Computed values

Q: What does DFT (r2SCAN) give for AlNi5Co2 (space group P4/mmm)?
A: The bulk modulus is 207 GPa.

Q: What does TASK give for Nb3AlO6 (space group P6322)?
A: The computed band gap is 1.77 eV.

Task: estimate the DFT (r2SCAN) result for Sc2GeSe (space group Cmcm).
Answer: bulk modulus 90 GPa

Q: What does DFT (r2SCAN) give for Mg8Hg4Ti8O11 (space group R-3m)?
A: The formation energy is -2.08 eV/atom.

Q: What does DFT (r2SCAN) give for Co7Ti4Si4 (space group P-43m)?
A: The bulk modulus is 208 GPa.

Q: What does DFT (r2SCAN) give for RuMg2Cl6 (space group C2/m)?
A: The computed band gap is 2.20 eV.

Task: estimate the r²SCAN+rVV10 result for GaTlF6 (space group R-3).
Answer: mean electron effective mass 0.57 m_e

Task: estimate the r²SCAN+U, scaled to measurement result for MgSrB2O5 (space group Pbca).
Answer: energy of Mn²⁺'s emission from r2SCAN+U 1.98 eV

Q: What does DFT (r2SCAN) give for Mg7Be16N15 (space group C2/m)?
A: The formation energy is -1.15 eV/atom.

Task: estimate the DFT (r2SCAN) result for ZnPd2Sc (space group Fm-3m).
Answer: density 8.52 g/cm³, energy above competing phases 14 meV/atom, cohesive energy 4.22 eV/atom and states at Fermi level 0.56 per eV per atom

Q: What does DFT (r2SCAN) give for the CoW2TaB3 (170) surface (space group Cmcm)?
A: The work function is 4.42 eV.

Q: What does r²SCAN+rVV10 give for beta-sodium tetrahydridoborate (space group P42/nmc)?
A: The shear modulus is 13 GPa and the Young's modulus is 34 GPa.

Task: estimate the DFT (r2SCAN) result for the BeTa3B5 (110) surface (space group Amm2).
Answer: surface energy 2.43 J/m2

Q: What does DFT (r2SCAN) give for Al2Au2Pr (space group P4/nmm)?
A: The density is 9.60 g/cm³, the energy above competing phases is -52 meV/atom and the states at Fermi level is 0.47 per eV per atom.

Q: What does DFT (r2SCAN) give for MgZnAl4O8 (space group R3m)?
A: The shear modulus is 116 GPa and the Young's modulus is 293 GPa.

Task: estimate the DFT (r2SCAN) result for double perovskite CdBa2TeO6.
Answer: density 6.91 g/cm³, energy above competing phases -67 meV/atom and cohesive energy 4.62 eV/atom

Q: What does the study of adsorption in HSE06+D4 (starting from r²SCAN+rVV10's structures) give for the (100) surface of WRe2I9 (space group P21/m) (slab: large)?
A: The adsorption energy of CO by HSE06+D4 is -0.51 eV.

Task: estimate the hybrid DFT (HSE06) result for Mg2ZnO3 (space group I4/mmm).
Answer: computed band gap 4.33 eV

Q: What does hybrid DFT (HSE06) give for Ga2HgO4 (space group Fd-3m)?
A: The formation energy is -1.44 eV/atom.

Task: estimate the DFT (r2SCAN) result for ZrGe2 (space group P6222).
Answer: shear modulus 90 GPa and Young's modulus 216 GPa

Task: estimate the DFT (r2SCAN) result for Mg2TeS (space group I-42d).
Answer: net magnetic moment 0.00 μB/atom

Q: What does DFT (r2SCAN) give for the SnAl3Au2 (0001) surface (space group R-3m)?
A: The work function is 4.46 eV.

Q: What does r²SCAN+rVV10 give for HfCs2O3 (space group Cmce)?
A: The net magnetic moment is 0.00 μB/atom.

Q: What does r²SCAN, with faces that a learned potential relaxed and DFT didn't give for Zr2LaSi (space group P42/n)?
A: The formation energy of a 5 nm particle, from slabs that a learned potential relaxed and DFT didn't is -0.144 eV per atom.